Calculated properties

Formula	Symmetry	Method	Magnetisation μ_0M [T]
Hg2RhF8	P-1, triclinic	DFT (r2SCAN)	0.076